DFT results

## (100)-oriented Mg2Ru2P surface (P4/mbm, no. 127), 6.0 Å slab
DFT-r2SCAN results
remark: doubtful
electronic density of states near the Fermi level (within about 0.2 eV): 0.455 states/eV per atom

## Ta2RuN3 (P-62m), (10-10) surface, 13.3 Å film
DFT-HSE06 results
electronic density of states near the Fermi level (within about 0.2 eV): 0.281 states/eV per atom

## L12 VPd3
r2SCAN+SOC results
electronic density of states near the Fermi level (within about 0.2 eV): 1.186 states/eV per atom
maximum atom-resolved spin moment: 1.689 μB
maximum absolute local orbital moment: 0.023 μB

## Be6NiZn (R-3m), (11-20) surface, 7.3 Å film
DFT-PBEsol results
electronic density of states near the Fermi level (within about 0.2 eV): 0.275 states/eV per atom

## (10-10)-oriented Mn2ZnC surface (P63/mmc, no. 194), 4.9 Å slab
DFT-PBEsol results
electronic density of states near the Fermi level (within about 0.2 eV): 0.701 states/eV per atom
maximum atom-resolved spin moment: 2.419 μB

## BaRh2In, (10-10) film, about 12 Å thick (on the ordered crystal's own axes), with Cu for the outermost Rh
DFT-PBEsol results
electronic density of states near the Fermi level (within about 0.2 eV): 0.802 states/eV per atom

## (110)-oriented RuIr5 surface (P4/mmm, no. 123), 3.8 Å slab
DFT (LDA) results
electronic density of states near the Fermi level (within about 0.2 eV): 1.930 states/eV per atom

## (001)-oriented CaAuAl2 surface (Cmcm, no. 63), 7.0 Å slab
DFT-PBEsol results
remark: doubtful
electronic density of states near the Fermi level (within about 0.2 eV): 0.661 states/eV per atom